Computed values

Ba2PbO4(112)/InN(0001)A junction; r²SCAN+rVV10 with HSE06 band edges; valence offset (film less substrate): -0.532 eV; conduction offset (film less substrate): 1.19 eV
film of CoAl(110) on hexagonal CdS(11-20); r²SCAN+rVV10; shortest distance across: 2.25 Å; interface dipole: 0.643 eV
TiZn on top of a-HfO2; r2SCAN (remark: a learned potential made the glass; this method failed a lab check: effective work function on HfO₂); effective work function: 3.70 eV
CoY on top of a-SiO2; r²SCAN with HSE06 band edges (remark: a learned potential made the glass; doubtful); hole barrier: 6.18 eV
orthorhombic CdGeN2 (Pna2_1, orthorhombic); HSE06 (remark: or more); least vertical distance from the electrons' band to the next, near its edge, in HSE06: 3 eV
Fd-3m TiW(111) [bcc (111)] on Fd-3m Pd13Te3(111); r²SCAN+rVV10; work of separation: 5.67 J/m²; shortest distance across: 2.58 Å; contact potential: -1.32 eV
Nb6FeAl (Pm-3); r²SCAN+rVV10; largest atomic moment: 2.40 μB; magnetisation: 0.00 T; size of the spin polarisation at Fermi level: 0.00 %; lead of parallel spins over the best other order: -74 meV per magnetic atom
film of Hf2N2S(0001) on Cu2O(111); r²SCAN+rVV10; work of separation: 1.47 J/m²; shortest distance across: 1.95 Å; interface dipole: 0.0692 eV
Sr3ZnNb2O9 (P-3m1); r2SCAN; work of adhesion to Pd(001) by r2SCAN: 1.32 J/m²
film of hexagonal C(0001) on monoclinic Ga2O3(100); r²SCAN+rVV10 with HSE06 band edges (remark: this method failed a lab check: a barrier's change between two metals on one substrate); electron barrier: 0.636 eV; hole barrier: 3.53 eV [experiment: C on Ga2O3 (β): Schottky barrier for electrons 1.5 eV (single crystal, (-201) face, graphitic carbon contact, after annealing at 595 K in N2, I-V)]
BaMg2As2(0001)/Te2O5(001) junction, fit 3; r²SCAN+rVV10 with HSE06 band edges; valence offset (film less substrate): 2.85 eV; conduction offset (film less substrate): 1.09 eV
interface of AlP0.25Sb0.75 with Hg0.3125Mg0.6875Se (substrate: AlP0.25Sb0.75(110)); HSE06 + spin-orbit coupling; hole barrier from the first layer into the second: 1.34 eV; computed first layer's gap: 1.37 eV; computed second layer's gap: 1.92 eV
I4/mcm Nb5Si3(101) on Cmcm Ta3N5(001); r²SCAN+rVV10; shortest distance across: 2.04 Å; interface dipole: 0.269 eV
TiNBr on CdPSe3; HSE06 with r²SCAN's spin-orbit shift; computed lower sheet's gap: 2.37 eV; computed upper sheet's gap: 1.60 eV
Ir3Ag on top of a-Al2O3; r²SCAN with HSE06 band edges (remark: a learned potential made the glass; doubtful); hole barrier: 3.89 eV
interface of KTaO3 with PbHf0.75Ti0.25O3 (substrate: YInO3(001)); a dielectric-dependent hybrid + spin-orbit coupling; hole barrier from the first layer into the second: -0.983 eV; computed first layer's gap: 3.73 eV; computed second layer's gap: 3.07 eV
Rh(111) on HfO2(101) (tetragonal zirconia structure); r²SCAN+rVV10 with HSE06 band edges; electron barrier: 2.95 eV
film of CuAl2(101) on Pd4Se(110); r²SCAN+rVV10; work of separation: 4.04 J/m²; shortest distance across: 2.41 Å; contact potential: -0.0428 eV
orthorhombic AlOF(110) surface (Pnma, orthorhombic); r2SCAN; surface energy: 1.28 J/m²
P63/mmc V2AlC(0001) on P63/mmc WSe2(0001); r²SCAN+rVV10 (remark: this method failed a lab check: work of separation); work of separation: 1.51 J/m²
film of PbSe(100) on TiO2(100) (P4_2/mnm); r²SCAN+rVV10; work of separation: 0.342 J/m²; shortest distance across: 2.90 Å; interface dipole: -0.818 eV
film of Cu2CdSiTe4(110) on WSe2(0001); r²SCAN+rVV10; work of separation: 0.209 J/m²; shortest distance across: 2.47 Å; interface dipole: 0.549 eV
film of rhombohedral Ga2O3(01-12) on MgS(100); r²SCAN+rVV10; work of separation: 1.91 J/m²; shortest distance across: 2.04 Å; interface dipole: 0.798 eV
film of Na(110) on TiRu(110); r²SCAN+rVV10; work of separation: 1.42 J/m²; shortest distance across: 3.07 Å; contact potential: -1.79 eV
film of Hf2Si(211) on RbSmS2(0001); r²SCAN+rVV10 (remark: this method failed a lab check: work of separation); work of separation: 0.271 J/m²
film of LaSe(100) on CaHI(001); r²SCAN+rVV10; shortest distance across: 3.62 Å; interface dipole: -0.502 eV
hexagonal YRh2Si (P6_3/mmc, hexagonal); r2SCAN; bulk modulus: 168 GPa
film of BaCu2Se2(101) on La2O2Te(101); r²SCAN+rVV10; work of separation: 0.960 J/m²; shortest distance across: 2.56 Å; interface dipole: 2.29 eV
P-3m1 SrMg2As2(0001) on Fm-3m Cs2ZrCl6(111); r²SCAN+rVV10; work of separation: 0.338 J/m²; shortest distance across: 2.82 Å; interface dipole: 0.364 eV
film of NbP(101) on Au(111), fit 3; r²SCAN+rVV10; work of separation: 2.58 J/m²; shortest distance across: 2.40 Å; contact potential: -0.742 eV
hexagonal MoS2(0001)/cubic CdSe(111)A junction; r²SCAN+rVV10 with HSE06 band edges; valence offset (film less substrate): 0.543 eV; conduction offset (film less substrate): 0.599 eV
Pd(001) on TiO2-ended SrTiO3(001) (cubic perovskite structure); r²SCAN+rVV10; spacing: 2.15 Å